Computed values

When BiCuZrS4 [Imma] is calculated with r2SCAN + SOC (remark: The undoped crystal's own electrons and holes change the coefficient by 10 μV/K or more up to 10¹⁹ per cm³ at 600 K and up to 10²⁰ at 900 K, and the second set's often at heavier doping and lower temperature too. Those values, of which some even have their sign reversed, hang on the gap, and on giving electrons and holes the same relaxation time. r2SCAN usually makes a gap too narrow. HSE06 gives these bands a gap of 0.87 eV), the thermoelectric power of the undoped crystal at 300 K is -142 μV K⁻¹, the thermoelectric power of the undoped crystal at 600 K is -87 μV K⁻¹ and the thermoelectric power of the undoped crystal at 900 K is -108 μV K⁻¹.

We ran HSE06 + SOC on Zn2SnTe4 [P-42m] and found that its Seebeck tensor component S_aa at 300 K without doping is -240 μV K⁻¹, its Seebeck tensor component S_aa at 600 K without doping is -152 μV K⁻¹, its Seebeck tensor component S_aa at 900 K without doping is -115 μV K⁻¹, its intrinsic S_cc(300 K) is -60 μV K⁻¹, its intrinsic S_cc(600 K) is -91 μV K⁻¹ and its intrinsic S_cc(900 K) is -86 μV K⁻¹.